Calculated properties

With MACE-MPA-0 (machine-learned potential), we obtain for WIr2Co in Ama2 a volume per atom of 14 Å³ per atom.
With PBEsol, we obtain for orthorhombic In₃Te in #62 a volume per atom of 28 Å³ per atom.
Calculations on trigonal Co₂BiO₆ in #162 with r²SCAN yield a volume per atom of 10 Å³ per atom.
Calculations on Ba2VS4 in I4/mmm with MACE-MPA-0 (machine-learned potential) yield a volume per atom of 25 Å³ per atom.
With HSE06, we obtain for triclinic Sb₂Te₂SeS in #2 (remark: doubtful: this method may have relaxed the cell to another structure than the given one) a volume per atom of 32 Å³ per atom.
With MACE-MPA-0 (machine-learned potential), we obtain for Ca3Ir2Zn3 in Cmcm a volume per atom of 22 Å³ per atom.
Calculations on rhombohedral Rb₂AuCl in #166 with r²SCAN yield a volume per atom of 39 Å³ per atom.
Calculations on hexagonal Hf₄InC₂As in #187 with PBEsol yield a volume per atom of 16 Å³ per atom.
With MACE-MPA-0 (machine-learned potential), we obtain for tetragonal ScHf₂Si₂ in #127 a volume per atom of 18 Å³ per atom.
Calculations on orthorhombic Cs₄Ca₂Cl₄IBr₃ in #38 with PBEsol yield a volume per atom of 37 Å³ per atom.
Calculations on hexagonal Cu₃In in #194 with r²SCAN yield a volume per atom of 14 Å³ per atom.
Calculations on monoclinic As₃SbSe₂Te₄ in #8 with rev-vdW-DF2 (remark: doubtful: the cell's symmetry or starting geometry may have kept it from a lower structure) yield a volume per atom of 27 Å³ per atom.